Calculated properties

## PrPt₃B in P4mm, (111) slab
r2SCAN results
surface energy per unit area: 1.31 J/m2

## K₂TeSe₂ in Cmc2₁
r²SCAN+rVV10 results
rigidity modulus: 13 GPa
Young's modulus: 32 GPa